Calculated properties

DFT-r2SCAN run on monoclinic Ta5NbN3 (space group No. 8), neutral Nb-on-Ta antisite defect (site 3 of 3), supercell size: 27 atoms finished: density of states within about 0.4 eV of the Fermi level = 0.348 states/eV per atom
DFT-PBE run on monoclinic LaTi3Si4 (space group No. 6), Sb dopant on a Si site (site 3 of 4), 6.25% Sb substitution finished: density of states within about 0.4 eV of the Fermi level = 0.617 states/eV per atom